Calculated properties

β-BBO (BBO), conduction electrons | r2SCAN+SOC | Seebeck coefficient at 600 K (doping 1e+18 per cm³) -502 μV/K | Seebeck coefficient at 600 K (doping 1e+19 per cm³) -306 μV/K | Seebeck coefficient at 600 K (doping 1e+20 per cm³) -131 μV/K
Ca2MgBiN (P4/mmm, no. 123), mobile holes (h⁺) | r2SCAN+SOC (remark: The undoped crystal's own electrons and holes change the coefficient by 10 μV/K or more up to 10²⁰ per cm³ at 300 K, up to 10²⁰ at 600 K and up to 10²⁰ at 900 K, and the second set's often at heavier doping and lower temperature too. Those values hang on the overlap, and on giving electrons and holes the same relaxation time. r2SCAN can close a real gap. HSE06 gives these bands no gap) | Seebeck coefficient at 600 K (doping 1e+18 per cm³) 11 μV/K | Seebeck coefficient at 600 K (doping 1e+19 per cm³) 22 μV/K | Seebeck coefficient at 600 K (doping 1e+20 per cm³) 67 μV/K | Seebeck coefficient at 600 K (doping 1e+21 per cm³) 37 μV/K